Simulation summary

Formula  Space group  System  Theory  Remark  Surface formation energy [J/m²]
tetragonal Sc8Ta intermetallic  I4/mmm  (001) surface plane, 6.7 Å slab  HSE03  doubtful: it includes the strain energy of another functional's geometry  1.30